Simulation summary

formula, space group, functional, remark, result
CaPd2As2, I4/mmm, r2SCAN, -, theoretical density 7.07 g/cc; formation energy with respect to competing phases 10 meV per atom; atomisation energy per atom 4.00 eV atom⁻¹; density of states at the Fermi level 0.35 per eV per atom
LaFe2AsF4, C2, r2SCAN+U, -, E_form -2.53 eV atom⁻¹
In₃Mg, Pm-3m, r2SCAN, -, theoretical density 6.30 g/cc; atomisation energy per atom 2.30 eV atom⁻¹; density of states at the Fermi level 0.32 per eV per atom
CrBiBa₂O₆, Fm-3m, r2SCAN+rVV10, the magnetic order is undecided, magnetization M 0.00 Bohr magnetons per atom
GeSi3Te6, R-3m, PBE, -, E_form -0.04 eV atom⁻¹
Gd₂CBr₂, P-3m1, r2SCAN+rVV10, -, E_form -1.46 eV atom⁻¹
CuAg₂TlTe₂, C2/m, r2SCAN+rVV10, -, cell volume per atom 25.3 Å3/atom
AuLi₃C₄, C2/m, r2SCAN, -, optical dielectric constant calculated with r2SCAN 3.93